Ru4Fe2NiAl7 (space group C2/m)
functional: PBEsol
volume: 12.6 Å³/atom

GeHfO3 (space group Pm-3m), at 3 GPa
functional: BLYP
calculated band gap: 1.48 eV

NaSrCoH6 (space group F-43m)
functional: MACE-MPA-0 (machine-learned potential)
lowest optical phonon at the zone centre (negative if imaginary): 135.5 cm⁻¹

ZrCoSi (space group Pnma), +2.4% biaxial strain in the (010) plane
functional: r2SCAN
longest distance from Si to its first shell of neighbours: 2.809 Å
strain normal to the (010) plane: -1.935 %

Mg3S2Se (space group P63mc), at 2 GPa
functional: PBEsol
onset of strong absorption (10 per μm): 4.400 eV
reflectance at 589 nm: 15.58 %
refractive index at 589 nm: 2.304
extinction coefficient at 589 nm: 0.000
refractive index at 193 nm: 2.270
extinction coefficient at 193 nm: 1.685

CsRb3Cd4O2S4 (space group P1)
functional: r2SCAN
hole mass (harmonic mean over directions): 0.899 m_e

Ba2RuZnO6 (space group Fm-3m)
functional: PBEsol
remark: not the ground state
formation energy: -1.93 eV/atom

PbCd5S6 (space group P3m1)
functional: PBEsol
formation energy: -0.55 eV/atom

C12H4F4Cl2Se2 (space group P-1)
functional: LDA
calculated band gap: 1.52 eV

Pt2Cu3 (space group I4/mmm)
functional: PBEsol
density of states within about 0.2 eV of the Fermi level: 0.560 states/eV per atom

CsCl-type NiHf
functional: HSE06
density of states within about 0.2 eV of the Fermi level: 0.576 states/eV per atom
mean Fermi velocity: 6.629 10⁵ m/s

Ti2V2CN3 (space group Cmmm), +2.4% uniaxial strain along [001]
functional: GFN1-xTB (tight binding)
volume: 8.5 Å³/atom

Na3InCl6 (space group R3)
functional: SCAN
remark: doubtful: it includes the strain energy of another functional's geometry
formation energy: -1.81 eV/atom

Ba3SiO5 (space group I4/mcm)
functional: rSCAN
remark: doubtful: it includes the strain energy of another functional's geometry
formation energy: -3.20 eV/atom

MnCo4Ni (space group P2/m)
functional: SevenNet-0 (machine-learned potential)
bulk modulus: 134 GPa

Sc4AsS4 (space group C2/m)
functional: PBEsol
bulk modulus: 74 GPa

KMoOsO6 (space group P-31m)
functional: HSE06
remark: doubtful: a missing or small moment may come from starting with too little spin, or none
largest spin moment on one atom: 0.011 μB

Mg2Cd2HgTe5 (space group Cm), +2% biaxial strain in the (001) plane
functional: HSE06
calculated smallest direct gap: 1.620 eV

V2Fe (space group P-3m1), on the lattice of V2Ru
functional: SOGGA11
density of states within about 0.2 eV of the Fermi level: 1.390 states/eV per atom
mean Fermi velocity: 2.297 10⁵ m/s
largest spin moment on one atom: 0.001 μB

KLaSSe (space group R3m)
functional: MACE-MPA-0 (machine-learned potential)
remark: without LO-TO splitting
highest zone-center phonon frequency: 205 cm-1

Ta5W4Mo (space group P4/mmm), -3% uniaxial strain along [110]
functional: r2SCAN+SOC
density of states within about 0.2 eV of the Fermi level: 0.653 states/eV per atom

SmPdGe (space group Cmcm)
functional: PBEsol
formation energy: -0.84 eV/atom

BaCrO4 (space group I41/a), -1.5% uniaxial strain along [100]
functional: r2SCAN
remark: doubtful
hole mass (harmonic mean over directions): 2.444 m_e

CuAg3Zn2Si2S8 (space group P1), +2% uniaxial strain along [010], other dimensions held
functional: PBEsol
hole mass (harmonic mean over directions): 0.745 m_e
energy relative to the unstrained cell: 2.467 meV/atom
uniaxial stress, positive in tension: 2.127 GPa